First-principles data

crystal & symmetry & case & functional & remark & quadrupole coupling eQVzz/h of ⁷³Ge [MHz] & field-gradient asymmetry η & net spin on the atom (in its Voronoi cell) [electrons] & net s spin on the atom (in its PAW sphere) [electrons] & net p spin on the atom (in its PAW sphere) [electrons] & net d spin on the atom (in its PAW sphere) [electrons] \\
\hline
α-quartz GeO2 & P3121 & Hf on Ge's site next to a vacancy of O, charge +1, spin 1/2, about C1 symmetry, nucleus: Ge with 3 O at 1.77 to 1.78 Å, with the most spin & DFT-HSE06 & this charge is never the stable one & -9.43 & 0.61 & 0.618 & 0.186 & 0.189 & 0.008 \\